Simulation summary

r2SCAN on r2SCAN+rVV10 geometries predicts that a C atom (in C3H9Si; bonded to 3 H and Si; C-Si 1.88 Å) of reacted SiMe3Cl (split into C3H9Si (on O) and Cl (on Ti)) on bare rutile-phase TiO₂ (110) substrate (adsorbate coverage of 0.87 per nm²) (remark: other products may be lower) has an atoms-in-molecules (AIM) charge on C in the ground state of -0.67 e, a final-state partial charge on C from Bader analysis, including the charge of the core hole of -1.38 e and a gain in QTAIM electron population of the adsorbate due to the core hole (exaggerates the charge transfer) of 0.10.

r2SCAN on r2SCAN+rVV10 geometries predicts that a C atom (in C16H41HfN4, which has no bond to the surface; bonded to 3 H and C; one of 8 alike) of reacted Hf(NEt2)4 (turned into C16H41HfN4 (with H from the slab, with no bond to the surface)) on Ru(0001) with 1 ML of H in fcc sites (adsorbate coverage of 0.63 per nm²) (remark: other products may be lower) has an atoms-in-molecules (AIM) charge on C in the ground state of 0.01 e and an initial-state C 1s CLS range over like atoms (max − min) of 0.69 eV.

r2SCAN on r2SCAN+rVV10 geometries predicts that a C atom (bonded to 3 H and C; one of 2 alike) of intact adsorbed Hf(MeCp)2Me(OMe) on amorphous Al₂O₃ with a surface OH density of 7.2 nm⁻² (adsorbate coverage of 0.45 per nm²) (remark: one small patch, and a learned potential made the glass; the surface is metastable, as it has a lower form; a bond of the surface opens) has an atoms-in-molecules (AIM) charge on C in the ground state of 0.04 e, a final-state partial charge on C from Bader analysis, including the charge of the core hole of -1.12 e, a gain in QTAIM electron population of the adsorbate due to the core hole (exaggerates the charge transfer) of 0.07 and an initial-state C 1s CLS range over like atoms (max − min) of 0.21 eV.

r2SCAN on r2SCAN+rVV10 geometries gives a C atom (bonded to H, 2 C and Ru; one of 8 alike) of intact adsorbed RuCp2 on clean m-HfO₂(001) (adsorbate coverage of 0.95 per nm²) (remark: the surface is metastable, as it has a lower form; a bond of the surface opens) an atoms-in-molecules (AIM) charge on C in the ground state of -0.13 e, a final-state partial charge on C from Bader analysis, including the charge of the core hole of -1.19 e, a gain in QTAIM electron population of the adsorbate due to the core hole (exaggerates the charge transfer) of 0.11 and an initial-state C 1s CLS range over like atoms (max − min) of 0.13 eV.

r2SCAN on r2SCAN+rVV10 geometries predicts that a C atom (bonded to 3 H and C; one of 2 alike) of intact adsorbed Ru(EtCp)2 on clean Rh(111) (adsorbate coverage of 1.01 per nm²) (remark: partly dissociated, with a bond stretched by over 18%) has an atoms-in-molecules (AIM) charge on C in the ground state of -0.04 e and an initial-state C 1s CLS range over like atoms (max − min) of 0.21 eV.

r2SCAN on r2SCAN+rVV10 geometries gives a C atom (in C6H18N3Zr; bonded to 3 H and N; one of 6 alike) of the adsorbed product of the step O-H* + Zr(NMe2)4 → O-Zr(NMe2)3* + HNMe2 on OH-covered β-Ga₂O₃(010) (terminal hydroxyl density 5.8 nm⁻², bridging hydroxyl density 5.8 nm⁻²) (adsorbate coverage of 0.73 per nm²) (remark: the product may have lower forms) an atoms-in-molecules (AIM) charge on C in the ground state of 0.40 e, a final-state partial charge on C from Bader analysis, including the charge of the core hole of -0.75 e, a gain in QTAIM electron population of the adsorbate due to the core hole (exaggerates the charge transfer) of 0.16 and an initial-state C 1s CLS range over like atoms (max − min) of 0.57 eV.

r2SCAN on r2SCAN+rVV10 geometries predicts that a C atom (in C4H10O2Sb; bonded to 3 H and C; one of 2 alike) of the adsorbed product of the step Si-H* + Sb(OEt)3 → Si-Sb(OEt)2* + EtOH on (2×1)-reconstructed Si(100) surface with each dimer atom capped by one H (adsorbate coverage of 0.85 per nm²) (remark: the product may have lower forms) has an atoms-in-molecules (AIM) charge on C in the ground state of 0.05 e.

r2SCAN on r2SCAN+rVV10 geometries predicts that a C atom (in C8H27HfN4; bonded to 3 H and N; one of 8 alike) of reacted Hf(NMe2)4 (turned into C8H27HfN4 (with H3 from the slab, on O)) on O/TiN(111) (1 ML in bulk-continuation N sites, 1/3 of the O present as OH) (adsorbate coverage of 0.62 per nm²) (remark: an idealized termination; other products may be lower; the hole is probably overscreened in this small cell) has a final-state partial charge on C from Bader analysis, including the charge of the core hole of -0.84 e and a gain in QTAIM electron population of the adsorbate due to the core hole (exaggerates the charge transfer) of 0.60.

r2SCAN on r2SCAN+rVV10 geometries gives a C atom (in C12H29N3Ta; bonded to 2 H, N and C; one of 4 alike) of the adsorbed product of the step O-H* + Ta(NtBu)(NEt2)3 → O-Ta(NtBu)(NEt2)2* + HNEt2 on hydroxylated (001) face of monoclinic-phase ZrO₂ bearing 7.5 bridging OH groups per square nanometer (adsorbate coverage of 0.93 per nm²) (remark: the product may have lower forms) an atoms-in-molecules (AIM) charge on C in the ground state of 0.37 e, a final-state partial charge on C from Bader analysis, including the charge of the core hole of -0.76 e, a gain in QTAIM electron population of the adsorbate due to the core hole (exaggerates the charge transfer) of 0.15 and an initial-state C 1s CLS range over like atoms (max − min) of 0.42 eV.

r²SCAN gives Cᵢ–Mg(Si) in 4H-SiC (4H structure, charge state -2, at the silicon site coordinated by 4 C at 1.88 to 1.89 Å and the carbon site coordinated by 4 Si at 1.88 to 1.90 Å) a Bader effective charge of an individual C atom at a distance of 3.9 Å from the defect center of -2.73 e and a ⟨q_Bader⟩ over 2 Si atoms at 3.9 Å from the defect centre of 2.74 e.

r2SCAN on r2SCAN+rVV10 geometries predicts that a C atom (in C5H15N2Sn; bonded to 3 H and Sn) of the adsorbed product of the step O-H* + SnMe(NMe2)3 → O-SnMe(NMe2)2* + HNMe2 on hydroxylated wurtzite ZnO(0001) (5.6 bridging OH/nm²) (adsorbate coverage of 0.92 per nm²) (remark: the slab has an unscreened polarization field; the product may have lower forms) has an atoms-in-molecules (AIM) charge on C in the ground state of -0.34 e, a final-state partial charge on C from Bader analysis, including the charge of the core hole of -1.21 e and a gain in QTAIM electron population of the adsorbate due to the core hole (exaggerates the charge transfer) of 0.20.

r2SCAN on r2SCAN+rVV10 geometries gives a C atom (in a molecule with no bond to the surface; bonded to 2 O and C) of intact adsorbed tBuCOOH on β-Si₃N₄(0001) termination carrying 6.0 NH₂ + 6.0 NH per nm² (adsorbate coverage of 0.67 per nm²) (remark: less sure, as electrons probably drifted into a level that the hole pulls down) a final-state partial charge on C from Bader analysis, including the charge of the core hole of 0.48 e and a gain in QTAIM electron population of the adsorbate due to the core hole (exaggerates the charge transfer) of 0.12.